Calculated properties

tetragonal MgO4Ti2 [P41] by r2SCAN+U -> compression modulus 162 GPa
Li2ZnTiO4 [C2/m], no spin by r2SCAN+U -> V/N 9.2 Å3/atom
hexagonal AsCo3Ge2Mn3(11-20) surface [P-62m] by DFT (r2SCAN) -> specific surface energy 1.59 J/m2
cubic IrNb6Si(1 1 1) surface [Pm-3] by DFT (r2SCAN) -> specific surface energy 2.38 J/m2
trigonal Ge4MnTe2 [P-3m1] by r2SCAN+rVV10 -> compression modulus 58 GPa
tetragonal B2Nb [I41/amd] by DFT (r2SCAN) -> compression modulus 301 GPa
tetragonal AuGeTe3Tl [P4/mcc] by DFT (r2SCAN) -> compression modulus 18 GPa
orthorhombic CuTa4Te4 [Pbam] by rev-vdW-DF2 -> ρ_calc 9.34 g/cm3, formation energy ΔE_cp relative to the most competing phases 55 meV atom⁻¹, density of states at the Fermi level 0.96 per eV per atom
KSrBiTeO6 [P21], temperature: 300, bands: hse06, carriers: holes, doping: 19 by strained cells' levels (r2SCAN, without spin-orbit coupling) -> DP constant for holes 3.3 eV
monoclinic Ca2GeS4Sr [Cm] by r2SCAN+rVV10 -> enthalpy of formation -1.91 eV atom⁻¹
orthorhombic O6TeTi2 [Pbcn] by hybrid DFT (HSE06) -> calculated E_g (direct) 3.62 eV, calculated E_g^SOC 3.54 eV, ρ_calc 5.03 g/cm3, formation energy ΔE_cp relative to the most competing phases 79 meV atom⁻¹
trigonal Al4LaSb5 [P3m1], gap: HSE06, wavelength: 365, period: 100, width: 30, height: 150 by Meep, on r2SCAN -> WGP ER (λ = 365 nm) 37.8 dB, wire grid polarizer transmission (365 nm) 58 %
tetragonal AlAsO4 [I-4] by DFT (r2SCAN) -> ρ_calc 2.82 g/cm3, formation energy ΔE_cp relative to the most competing phases 13 meV atom⁻¹, cohesive energy 5.13 eV atom⁻¹ [experimental value: AlAsO4 (P3121): density 3.25 g/cm³]
tetragonal GeSn3 [P-4m2] by Boltzmann transport at a constant relaxation time (r2SCAN's bands fitted to HSE06's, with spin-orbit coupling) -> p-type N_v*K* at room temperature and a carrier density of 10²⁰ cm⁻³ 1.5
SnP [R-3m] by DFT (r2SCAN) -> magnetic moment 0.00 μB per atom
cubic Cu3O3Y [Im-3] by r2SCANh -> calculated VBM–CBM gap 2.17 eV
trigonal B2BeC4N2 [P-3m1] by r2SCAN+rVV10 -> calculated E_g (direct) 5.94 eV
rhombohedral Cu3S6Sc2Y [R3] by DFT (r2SCAN) -> compression modulus 86 GPa
rhombohedral SSc2Se [R3m] by r2SCAN with spin-orbit coupling -> r2SCAN mean spin splitting at E_F 7 meV
trigonal N3TiYZr [P3m1] by DFT (PBEsol) -> V/N 11.6 Å3/atom
cubic GaMg3N [Pm-3m] by DFT (PBEsol) -> ρ(300 K) 14.7 uOhm cm
orthorhombic Ag2Au(0 1 3) surface [Immm] by DFT (r2SCAN) -> WF 4.59 eV
monoclinic O4RhV [C2/m] by r2SCAN+U -> enthalpy of formation -1.76 eV atom⁻¹
orthorhombic B3CNa [Pnma] by DFT (r2SCAN) -> V/N 8.6 Å3/atom
Ag2Zn2SiO5 [C2] by DFT (r2SCAN) -> smallest energy separation to the next band among states near the valence band maximum 0.07 eV, effective hole mass m_h* along the direction of smallest mass 4.20 m_0, effective hole mass m_h* along the direction of largest mass 8.48 m_0, energy separation between the VBM and the opposite-spin valence band edge 0.00 eV, energy separation between the highest and second-highest valence bands at the VBM k-point 0.33 eV
tetragonal Au4BaCu9 [I4/mcm] by DFT (r2SCAN) -> enthalpy of formation -0.16 eV atom⁻¹
rhombohedral In2N2Sr [R-3m] by DFT (r2SCAN) -> magnetic moment 0.00 μB per atom
tetragonal AgAlCuMgSe4 [I-4] by r2SCAN+rVV10 -> V/N 23.6 Å3/atom
Mg2Sb3(BF4)4F9 [P1] by r2SCAN, static, by perturbation theory -> maximum co-polarised NLO coefficient d in the static limit 1.70 pm/V, static powder d_eff 0.93 pm/V
monoclinic HfS6Zr [Pm], temperature: 300 by r2SCAN+rVV10 -> c-axis phonon thermal conductivity κ_ph at room temperature (Boltzmann transport equation, r²SCAN meta-GGA) 1.69 W m⁻¹ K⁻¹
rhombohedral Ba3SSn [R3c] by a learned potential -> MLIP-relaxed energy of the most stable alternative polymorph from a structure search relative to the MLIP-relaxed crystal -47 meV atom⁻¹
BeCdSi2P4 [I-4] by hybrid DFT (HSE06) -> calculated E_g (direct) 2.07 eV, ρ_calc 3.32 g/cm3, formation energy ΔE_cp relative to the most competing phases 51 meV atom⁻¹